tetragonal Cs4TeSe in P4/mmm
functional: r2SCAN+rVV10
rms displacement along one axis at 0 K (Cs): 0.054 Å
rms displacement along one axis at 0 K (Te): 0.051 Å
rms displacement along one axis at 0 K (Se): 0.056 Å